Computed values

1. tetragonal strontium hexafluorozirconate [P4$_{2}$/m]: r2SCAN meta-GGA E$_{form}$ -4.12 eV per atom
2. tetragonal Ta$_{2}$Ni intermetallic [I4/mmm]: DFT (PBE) E$_{form}$ -0.02 eV per atom
3. NaGaSe2S2 [P1]: r2SCAN+rVV10 E$_{form}$ -0.56 eV per atom
4. K2SeS2 [Cmc21]: r2SCAN meta-GGA E$_{form}$ -0.96 eV per atom
5. NaAuBi [P4/nmm]: r2SCAN meta-GGA E$_{form}$ -0.24 eV per atom
6. hexagonal Fe$_{3}$Zn intermetallic [P6$_{3}$/mmc]: r2SCAN meta-GGA E$_{form}$ 0.05 eV per atom
7. orthorhombic BaTe$_{2}$O$_{7}$ [Imma]: DFT (PBE) E$_{form}$ -1.30 eV per atom
8. Ca2Y2BeN4 [I4/mmm]: r2SCAN meta-GGA E$_{form}$ -1.50 eV per atom
9. trigonal Lu$_{2}$LiNS$_{2}$ [P$\bar{3}$m1]: r2SCAN meta-GGA E$_{form}$ -1.98 eV per atom
10. trigonal Ag$_{2}$TcCl$_{6}$ (silver technetium chloride) [P$\bar{3}$1m]: r2SCAN+rVV10 E$_{form}$ -0.89 eV per atom
11. tetragonal zinc aluminum selenide [I$\bar{4}$2m]: r2SCAN meta-GGA E$_{form}$ -0.98 eV per atom
12. B4O5F2 [Cmc21]: r2SCAN meta-GGA E$_{form}$ -2.66 eV per atom
13. CuAu7 [I4/mmm]: r2SCAN meta-GGA E$_{form}$ 0.04 eV per atom
14. tetragonal HgCuPS$_{4}$ [I$\bar{4}$]: r2SCAN meta-GGA E$_{form}$ -0.31 eV per atom
15. orthorhombic Ti$_{3}$CuP$_{2}$ (titanium copper phosphide) [Pmc2$_{1}$]: r2SCAN meta-GGA E$_{form}$ -0.98 eV per atom
16. tetragonal HgFe$_{2}$Se$_{2}$ (mercury iron selenide) [I4/mmm]: DFT (PBEsol) E$_{form}$ -0.20 eV per atom
17. LiCoMnO4 [Imma]: DFT (PBE) E$_{form}$ -1.64 eV per atom
18. monoclinic Cu$_{2}$Be$_{3}$S$_{4}$ (copper beryllium sulfide) [C2]: r2SCAN meta-GGA E$_{form}$ -0.79 eV per atom
19. monoclinic bismuth antimonate [C2/c]: DFT (PBE) E$_{form}$ -1.32 eV per atom
20. trigonal Ba$_{3}$SrTa$_{2}$O$_{9}$ (barium strontium tantalum oxide) [P321]: r2SCAN meta-GGA E$_{form}$ -3.20 eV per atom
21. cubic Fe$_{2}$TaGa intermetallic [Fm$\bar{3}$m]: DFT (PBE) E$_{form}$ -0.32 eV per atom
22. cubic indium(III) fluoride [Im$\bar{3}$], no spin: DFT (PBE) E$_{form}$ -2.49 eV per atom; vs experiment: InF3 (R-3c): formation enthalpy = -3.081 eV/atom
23. tetragonal VWPt₂ [I4̄m2, #119], spin polarization neglected: r2SCAN meta-GGA E$_{form}$ -0.25 eV per atom
24. Rb3Lu2InO6 [Cm]: HSE06 hybrid DFT E$_{form}$ -2.29 eV per atom